First-principles data

* α-cristobalite SiO₂(101) with a single-silanol density of 4.9 nm⁻², band of the bend of SH bonded to Hf (one mode per cell) at the reacting site after the step O-HfI3* + H2S → O-HfI2(SH)* + HI (earlier: HfI4 binds at O-H and loses I as HI), 1.6 nm² per periodic cell: PBEsol (remark: not checked against measurements; the product may have lower forms) IR band intensity per simulation cell (electric field along the surface normal) 0.0 km/mol
* amorphous Si₃N₄ slab bearing 4.3 NH₂ and 4.3 NH per square nanometer of surface, band of the antisymmetric N-H stretch of NH2 bonded to Si (the lower in wavenumber of 2 such; one mode per cell) at the reacting site after the step N-H* + SiMe3(NMe2) → N-SiMe3* + HNMe2, 1.2 nm² per periodic cell: rev-vdW-DF2 (remark: not checked against measurements; one small patch, and a learned potential made the glass; the product may have lower forms) IR band intensity per simulation cell (electric field along the surface normal) 0.1 km/mol
* Si(001)-2×1 with adsorbed H on all spectator sites, band of the rock of GeH3 bonded to Ge (4 modes per cell) at the reacting site after the step Ge2H6(g) → GeH3* + GeH3* (at the two atoms of one dimer (bare Ge and bare Ge)), 2.4 nm² per periodic cell: rev-vdW-DF2 (remark: not checked against measurements; the product may have lower forms) IR band intensity per simulation cell (electric field along the surface normal) 1.3 km/mol